Q: What does HSE06 on r2SCAN geometries give for an O atom (bonded to 3 In and 1 Zn; 3.20 Å from the defect) at an O vacancy with one H 4.4 Å away (charge -1; as H on metal; the missing O was bonded to 2 In and 2 Zn; the metals nearest to the vacant site are In at 1.8 Å, In at 2.0 Å, Zn at 2.2 Å, Zn at 3.2 Å and In at 3.5 Å) in amorphous oxide of In and Zn in the atomic ratio 2:1 (remark: such values missed their lab check; a learned potential made the glass; the structure isn't a minimum in HSE06; it may ionize in a larger cell; metals trap two of the electrons, and in HSE06 such forms are almost never as stable as charge +1)?
A: The oxygen-17 quadrupolar coupling C_Q is 3.21 MHz.

Task: estimate the LAK on r2SCAN geometries result for an O atom (bonded to 2 Ga and 1 Zn; 2.80 Å from the defect) at an O vacancy holding one H (charge -1; as H on metal; the missing O was bonded to 2 In, 1 Ga and 1 Zn; nearest metals Zn at 1.9 Å, In at 2.3 Å, In at 2.3 Å, Ga at 2.5 Å and In at 3.4 Å) in amorphous indium gallium zinc oxide with an atomic ratio of In:Ga:Zn = 1:2:1 (remark: such values missed their lab check; a learned potential made the glass; it may ionize in a larger cell; metals trap two of the electrons, and in HSE06 such forms are almost never as stable as charge +1).
Answer: oxygen-17 quadrupolar coupling C_Q 5.71 MHz

Q: What does r2SCAN meta-GGA give for an O atom (bonded to 2 Ga and 1 Zn at 1.82 to 1.95 Å) in amorphous Ga-Zn oxide (Ga:Zn = 1:2) (defect-free, quenched sample 3) (remark: such values missed their lab check; a learned potential made the glass)?
A: The oxygen-17 quadrupolar coupling C_Q is 4.84 MHz and the quadrupole asymmetry parameter η is 0.35.

Q: What does LAK on r2SCAN geometries give for an O atom (bonded to 3 In and 1 Ga; 3.61 Å from the defect) at interstitial H (charge +1; as a hydroxyl; nearest metals Ga at 2.4 Å, In at 2.6 Å, Ga at 2.7 Å, Ga at 3.1 Å and Ga at 3.2 Å) in amorphous indium gallium zinc oxide with an atomic ratio of In:Ga:Zn = 3:2:1 (remark: such values missed their lab check; a learned potential made the glass; includes a lasting rearrangement of the glass)?
A: The oxygen-17 quadrupolar coupling C_Q is -2.05 MHz.

Q: What does HSE06 on r2SCAN geometries give for an O atom (bonded to 2 In and 1 Ga; 2.62 Å from the defect) at interstitial H (charge -1; as H on metal; nearest metals In at 1.9 Å, In at 2.0 Å, Ga at 2.7 Å, In at 3.1 Å and Zn at 3.2 Å) in amorphous indium gallium zinc oxide with an atomic ratio of In:Ga:Zn = 2:3:1 (remark: such values missed their lab check; a learned potential made the glass; usually not the lowest form at this charge; includes a lasting rearrangement of the glass)?
A: The oxygen-17 quadrupolar coupling C_Q is 5.06 MHz.

Task: estimate the HSE06 on r2SCAN geometries result for an O atom (bonded to 3 In at 2.07 to 2.23 Å) (the lower in coupling of 2 such) in amorphous In2O3 (defect-free, quenched sample 6) (remark: such values missed their lab check; a learned potential made the glass).
Answer: oxygen-17 quadrupolar coupling C_Q 4.68 MHz

Task: estimate the LAK on r2SCAN geometries result for an O atom (bonded to 2 Ga and 2 Zn; to 1 Ga and 2 Zn without the defect; 2.81 Å from the defect) at an O vacancy holding two H (charge +2; as one H on metal and a hydroxyl; the missing O was bonded to 2 In and 2 Zn; nearest metals In at 2.1 Å, In at 2.1 Å, Zn at 2.2 Å, Zn at 2.5 Å and Ga at 3.4 Å) in a-InGaZnO<sub>4</sub> obtained at a quenching rate of 3 K ps⁻¹ (remark: such values missed their lab check; a learned potential made the glass).
Answer: oxygen-17 quadrupolar coupling C_Q 1.66 MHz

Task: estimate the LAK on r2SCAN geometries result for an O atom (bonded to 2 Ga and 1 Zn; 2.72 Å from the defect) at an O vacancy holding two H (charge 0; as two H on metals; the missing O was bonded to 2 Ga and 1 Zn; nearest metals Ga at 1.8 Å, Zn at 2.0 Å, Ga at 2.8 Å, Zn at 3.2 Å and Zn at 3.3 Å) in amorphous oxide of Ga and Zn in the atomic ratio 1:5 (remark: such values missed their lab check; a learned potential made the glass; includes a lasting rearrangement of the glass; the sign means little, as η is near 1).
Answer: oxygen-17 quadrupolar coupling C_Q -4.62 MHz

Task: estimate the HSE06 on r2SCAN geometries result for an O atom (bonded to 3 In at 2.04 to 2.11 Å) in amorphous oxide of In and Ga in the atomic ratio 1:1 (sample 5, generated by quenching, no defect introduced) (remark: such values missed their lab check; a learned potential made the glass).
Answer: oxygen-17 quadrupolar coupling C_Q 4.31 MHz

Q: What does r2SCAN meta-GGA give for an O atom (bonded to 3 Ga; 3.82 Å from the defect) at interstitial H (charge +1; as a hydroxyl; nearest metals Ga at 2.3 Å, Ga at 2.5 Å, Ga at 2.7 Å, In at 2.9 Å and In at 3.1 Å) in amorphous oxide of In and Ga in the atomic ratio 1:5 (remark: such values missed their lab check; a learned potential made the glass)?
A: The oxygen-17 quadrupolar coupling C_Q is 5.05 MHz and the quadrupole asymmetry parameter η is 0.10.

Q: What does HSE06 on r2SCAN geometries give for an O atom (bonded to 4 In; 3.66 Å from the defect) at interstitial H (charge -1; as H on metal; nearest metals Zn at 1.8 Å, In at 2.0 Å, In at 3.3 Å, In at 3.3 Å and In at 3.4 Å) in amorphous oxide of In and Zn in the atomic ratio 5:1 (remark: such values missed their lab check; a learned potential made the glass; usually not the lowest form at this charge)?
A: The oxygen-17 quadrupolar coupling C_Q is 2.46 MHz.

Task: estimate the r2SCAN meta-GGA result for an O atom (bonded to 2 In and 2 Ga at 1.92 to 2.27 Å) in amorphous oxide of In and Ga in the atomic ratio 1:2 (sample 5, generated by quenching, no defect introduced) (remark: such values missed their lab check; a learned potential made the glass; the sign means little, as η is near 1).
Answer: oxygen-17 quadrupolar coupling C_Q 1.17 MHz and quadrupole asymmetry parameter η 0.97

Q: What does r2SCAN meta-GGA give for an O atom (bonded to 1 In and 2 Zn; to 1 In and 3 Zn without the defect; 3.05 Å from the defect) at an O vacancy holding one H (charge +1; as H on metal; the missing O was bonded to 2 In and 2 Zn; nearest metals Zn at 2.0 Å, In at 2.3 Å, In at 2.3 Å, Zn at 3.0 Å and Zn at 3.1 Å) in amorphous indium gallium zinc oxide with an atomic ratio of In:Ga:Zn = 2:1:3 (remark: such values missed their lab check; a learned potential made the glass)?
A: The oxygen-17 quadrupolar coupling C_Q is 5.05 MHz and the quadrupole asymmetry parameter η is 0.58.

Q: What does r2SCAN meta-GGA give for an O atom (bonded to 2 In and 1 Ga at 1.87 to 2.16 Å) (the higher in coupling of 2 such) in amorphous indium gallium zinc oxide with an atomic ratio of In:Ga:Zn = 3:1:1 (sample 6, generated by quenching, no defect introduced) (remark: such values missed their lab check; a learned potential made the glass)?
A: The oxygen-17 quadrupolar coupling C_Q is 5.21 MHz and the quadrupole asymmetry parameter η is 0.69.

Q: What does HSE06 on r2SCAN geometries give for an O atom (bonded to 2 In and 1 Ga; 3.08 Å from the defect) at interstitial H (charge -1; as a hydroxyl; nearest metals Ga at 2.4 Å, In at 2.6 Å, Ga at 2.8 Å, In at 3.0 Å and In at 3.1 Å) in amorphous oxide of In and Ga in the atomic ratio 2:1 (remark: such values missed their lab check; a learned potential made the glass; metals trap two of the electrons, and in HSE06 such forms are almost never as stable as charge +1)?
A: The oxygen-17 quadrupolar coupling C_Q is 5.93 MHz.

Q: What does r2SCAN meta-GGA give for an O atom (bonded to 3 Ga and 1 Zn; 2.91 Å from the defect) at an O vacancy (charge 0; the missing O was bonded to 1 Ga and 3 Zn; nearest metals Zn at 1.6 Å, Zn at 1.6 Å, Zn at 1.9 Å, Ga at 2.2 Å and Ga at 3.2 Å) in amorphous oxide of Ga and Zn in the atomic ratio 1:1 (remark: such values missed their lab check; a learned potential made the glass)?
A: The oxygen-17 quadrupolar coupling C_Q is 2.96 MHz and the quadrupole asymmetry parameter η is 0.88.